Simulation summary

With RPBE on rescaled r2SCAN geometries, we obtain for Br trapped at a vacancy in Al (Fm-3m) (remark: not checked against measurements; the small cell strains the interstitial, raising its energy) a log10 of the vacancy concentration per host atom required to trap 50% of the Br at 100 °C of -40.7, a log10 of the vacancy concentration per host atom required to trap 50% of the Br at 400 °C of -22.9 and a log10 of the vacancy concentration per host atom required to trap 50% of the Br at 800 °C of -14.7.
Calculations on Br at a vacancy trap on the Si sublattice of VSi2 (P6222, no. 180) with PBEsol on rescaled r2SCAN geometries (remark: not checked against measurements; the lowest interstitial has a host atom off its site, which may take a high barrier to reach; in the undisturbed crystal it would dissolve less, bind to vacancies much more strongly and perhaps move faster) yield a log10 of the vacancy concentration per host atom required to trap 50% of the Br at 100 °C of -93.4, a log10 of the vacancy concentration per host atom required to trap 50% of the Br at 400 °C of -51.7 and a log10 of the vacancy concentration per host atom required to trap 50% of the Br at 800 °C of -32.3.